{"compound": "ordered CdS0.2Se0.4Te0.4", "space_group": "R3m, rhombohedral", "system": "+0.5% uniaxial strain along [0001]", "method": "DFT (PBE)", "cell volume per atom [A^3/atom]": 31.6}